Measurements on BCo3FeY (P6/mmm) find a saturation moment per atom of 0.717 μB. hexagonal BCo3FeY [P6/mmm, No. 191] was studied in r²SCAN, where its net magnetic moment μ equals 0.0 μ_B/atom. tetragonal I4NpO12 [P4_2/n, No. 86] was studied in r²SCAN+rVV10, where its net magnetic moment μ equals 0.2 μ_B/atom. triclinic AgCa2IrO6 [P1, No. 1] was studied in r²SCAN, where its net magnetic moment μ equals 0.0 μ_B/atom. hexagonal K5Np3O12 [P-62m, No. 189] was studied in r²SCAN, where its net magnetic moment μ equals 0.1 μ_B/atom. Within r²SCAN, hexagonal NbSnTi [P6_3/mmc, No. 194] is found to have a net magnetic moment μ of 0.0 μ_B/atom. Within r²SCAN+rVV10, monoclinic K2PaSe4Sr [P2/m, No. 10] is found to have a net magnetic moment μ of 0.0 μ_B/atom. monoclinic NaO6RuSr2 [P2_1/c, No. 14] was studied in r²SCAN, where its net magnetic moment μ equals 0.1 μ_B/atom. Measurements on MnPt3 (Pm-3m) find a saturation moment per atom of 1.03 μB (Cu3Au type, 77 K). Cu3Au-type MnPt3 was studied in r²SCAN, where its net magnetic moment μ equals 1.1 μ_B/atom. Within r²SCAN+U, triclinic Cs2O14Pu3Te2 [P-1, No. 2] is found to have a net magnetic moment μ of 0.3 μ_B/atom. rhombohedral Cl6LiNa2V [R3, No. 146] was studied in r²SCAN+U, where its net magnetic moment μ equals 0.2 μ_B/atom. Within r²SCAN+rVV10, monoclinic Cl4CuKRb [P2_1/m, No. 11] is found to have a net magnetic moment μ of 0.0 μ_B/atom. rhombohedral FeO12P3SnSr [R-3, No. 148] was studied in r²SCAN+U, where its net magnetic moment μ equals 0.0 μ_B/atom.